InGa₄P₃As₂ in R3m, No. 160, (112̄0) surface, 6.0 Å film
functional: PBE
EA: 4.74 eV

BN in P6̄m2, No. 187, isolated sheet, 4 layers
functional: PBEsol
remark: doubtful
EA: 1.78 eV
expt.: BN (cubic, F-43m): electron affinity -0.3 eV